Calculated properties

With one-shot HSE06 on r²SCAN+rVV10 orbitals and geometries, we obtain for an unsupported (001) nanosheet comprising 6 cationic layers of orthorhombic Pca21-HfO2 (polar axis along c, 1×2 supercell (52 Å²) with 2 OH⁻ adsorbed on the positive surface and 2 H⁺ on the negative surface, 1 Be substituting for Hf and 1 oxygen vacancy, dopants in the outermost cation layer of the negative polar surface) (remark: the same calculation in r2SCAN+rVV10 missed its lab check; includes a lasting rearrangement of the host; the doped film is only metastable with the dopants in the middle) a segregation energy from the film's middle (negative if favorable) of -2.024 eV per Be.
With ωB97M-V/C-PCM//B3LYP-D4, we obtain for the aqueous oxidation of the Si-Sb bond of SiH2(OH)-SbH2 (a cluster model of antimony-doped silicon) by peracetic acid (3 additional explicit water molecules, 1 M etchant, stepwise oxidation) (remark: this method missed its lab check; B3LYP-D4 and ωB97M-V disagree, so the saddle may be misplaced) a Gibbs free energy barrier at 25 °C (largest rise from the reactants or any preceding minimum) of 101.9 kJ mol⁻¹ and a log₁₀(k_TST/s⁻¹) per bond (25 °C, [etchant] = 1 M) of -5.1.